Computed values

NbMn2 Laves phase by BEEF-vdW -> volume per atom 13.5 Å³/atom